Computed values

DFT (r2SCAN) gives the tungsten molybdenum sulfide WMoS₆ (space group Amm2) (+4.5% equibiaxial strain in (001)) an electronic density of states near the Fermi level (within about 0.2 eV) of 0.264 states/eV per atom.